Calculated properties

Crystal & Space group & System & Functional & Remark & Substitutional energy [eV] \\
\hline
YRh4B4 & P42/nmc & Ga substituting for B, 1 in 16 & HSE06 & - & 0.09 \\
La₅Sn₃O & Fmmm & point defect Cl_O, site fraction 1/4 & SevenNet-l3i5 (machine-learned potential) & - & 2.85 \\
MgZnSe₂ & Pmc2₁ & point defect As_Se (site 2 of 2), site fraction 1/16 & mBEEF & doubtful: it includes the strain energy of another functional's geometry & 2.61 \\
rhombohedral LiNbO₃ & R3c & point defect S_O, site fraction 1/24 & LDA & doubtful: it includes the strain energy of another functional's geometry & 4.47 \\
Hf₃TiO₈ & Pm & point defect P_O (site 4 of 8), site fraction 1/32 & r²SCAN+D3(BJ) & doubtful: it includes the strain energy of another functional's geometry & 7.58 \\
As₃Se₄ & - & point defect Sb_As (site 1 of 2) in a sheet, site fraction 1/12 & HSE06 & - & -0.24 \\
Ti₃IrO & Cmcm & point defect Pb_Ir, site fraction 1/6 & PBEsol & - & 2.64 \\
TaWN & P31m & point defect S_N (site 2 of 2), site fraction 1/9 & LDA & doubtful: it includes the strain energy of another functional's geometry & 3.80 \\
La₂AgCu₃As₄ & C222 & point defect Zn_As (site 2 of 3), site fraction 1/12 & r2SCAN & - & 0.37 \\
Mg₃V₂O₈ & Cmce & point defect Cu_V, site fraction 1/4 & r2SCAN & - & 11.02 \\
CsCeCuS3 & Cmcm & Th substituting for Ce, 1 in 6 & SevenNet-0+D3(BJ) (machine-learned potential) & - & -0.65 \\
Cd₅Hg₂Te₇ & Cm & point defect As_Te (site 3 of 7), site fraction 1/21 & PET-OMAD-S (machine-learned potential) & - & 1.07 \\
HfTaAg & P4/nmm & Mo substituting for Ta, 1 in 8 & HSE06 & - & -0.27 \\
HfZrTiN3 & P-6m2 & C substituting for N (next to 3 Hf, 2 N and 3 Ti), 1 in 24 & r2SCAN & - & 1.79 \\
Cd₄ZnS₄Se & Imm2 & point defect Hg_Cd (site 4 of 4), site fraction 1/12 & HSE06 & - & 1.08 \\
La₃Y₅S₈ & R3̄m & point defect Te_S (next to 2 La and 4 Y), site fraction 1/16 & LDA & doubtful: it includes the strain energy of another functional's geometry & 2.11 \\